Calculated properties

Calculations on an O atom (bonded to 2 In and 1 Ga; 2.79 Å from the defect) at interstitial H (charge +1; as a hydroxyl; nearest metals In at 2.3 Å, Ga at 2.4 Å, In at 2.5 Å, Ga at 2.6 Å and Ga at 2.9 Å) in amorphous InGaZnO₄ (a-InGaZnO₄) with r²SCAN (remark: such values missed their lab check; a learned potential made the glass) yield a nuclear quadrupole coupling constant C_Q of ¹⁷O of 6.00 MHz and a η (EFG) of 0.06.